DFT results

NaBaBiWO6 [P2_1/m] by r²SCAN -> magnetic moment 0.00 μ_B/atom
CuMgF6 [P-1] by r2SCAN+rVV10 -> magnetic moment 0.00 μ_B/atom
MgGe4Se5 [R-3m] by r2SCAN+rVV10 -> magnetic moment 0.00 μ_B/atom
Zn11Se10Cl2 [P-4m2] by r2SCAN+rVV10 -> magnetic moment 0.00 μ_B/atom
intermetallic Mn2FeAl3 [P4/mmm] by r²SCAN -> magnetic moment 0.50 μ_B/atom
palmierite-type Ba3Nb2O8 by r2SCAN+rVV10 -> magnetic moment 0.00 μ_B/atom
In3AlN4 [P3m1] by r²SCAN -> magnetic moment 0.00 μ_B/atom
NbSi (niobium silicide) [I4_1/amd] by r²SCAN -> magnetic moment 0.00 μ_B/atom
Bi4Ge3O12 [I-43d] by r2SCAN+rVV10 -> magnetic moment 0.00 μ_B/atom
WRu15Si16 (tungsten ruthenium silicide) [Fm-3m] by r²SCAN -> magnetic moment 0.00 μ_B/atom
W2Si2SeS7 [Pc] by HSE06+D3 -> magnetic moment 0.00 μ_B/atom
In [P4_132] by r2SCAN+rVV10 -> magnetic moment 0.00 μ_B/atom